Calculations on KAgS (Cmcm) with r2SCAN+rVV10 yield a heat of formation of -0.72 eV per atom.
Calculations on YZnGa (P63mc) with revTPSS yield a heat of formation of -0.64 eV per atom.
With r2SCAN+rVV10, we obtain for ordered BaAlGe0.75Si0.25 (Pmm2) a heat of formation of -0.47 eV per atom.
Calculations on NdMoN3 (Pna2_1) with DFT (r2SCAN) yield a heat of formation of -1.04 eV per atom.
With r2SCAN+rVV10, we obtain for TiSiSe3 (C2/m) a heat of formation of -0.90 eV per atom.
With DFT (r2SCAN), we obtain for Sr4La5C18 (P4/mmm) a heat of formation of -0.21 eV per atom.
Calculations on NaAlTe2 (Ibam) with r2SCAN+rVV10 yield a heat of formation of -0.81 eV per atom.
Calculations on InGa3N4 (I-42m) with hybrid DFT (HSE06) yield a heat of formation of -0.36 eV per atom.
With r2SCAN+rVV10, we obtain for B1 magnesium monoxide a heat of formation of -3.05 eV per atom. Measurements on it find a formation enthalpy of -601.7 kJ/mol, or -3.118 eV/atom (NaCl type, 298 K).
Calculations on ZnS (zinc monosulfide) (P4_2/mnm) with DFT (r2SCAN) yield a heat of formation of -0.93 eV per atom. As measured, ZnS (phase not stated) has a formation enthalpy of -202.9 kJ/mol, or -1.051 eV/atom (298 K).
With r2SCAN+rVV10, we obtain for Li2Ca2N (R-3m) a heat of formation of -0.52 eV per atom.
Calculations on BaNi7Co6O18 (P-1) with r2SCAN+U yield a heat of formation of -1.27 eV per atom.